Computed values

r2SCAN ΔSCF on r2SCAN+rVV10 geometries predicts that a surface Ir atom (bonded to 9 Ir, and to 2 C of the adsorbate; 1.0 Å below the adsorbate-free surface's top heavy atom) beside intact adsorbed C2H4 on Ir(111) slab with a p(2×2) array of O adatoms in threefold fcc positions (¼ monolayer) (0.98 nm⁻² coverage) has a core-level Ir 4f7/2 binding energy (from the Fermi level, calibrated to one measured line) of 60.51 eV, a core-level Ir 4f7/2 binding-energy shift (relative to the substrate's own line) of -0.30 eV, an initial-state part of the Ir 4f7/2 shift (relative to the substrate's own line) of -0.52 eV and a final-state (screening) part of the Ir 4f7/2 shift (relative to the substrate's own line) of 0.22 eV.